| Crystal | Symmetry | Theory | Remark | Energy of mixing from SrTl2O2 and BaTl2O2 in the R-3m structure [meV/atom] |
|---|---|---|---|---|
| BaSrTl₄O₄ | P2/m, monoclinic | HSE06+D3(BJ) | doubtful: it includes the strain energy of another functional's geometry | 5.664 |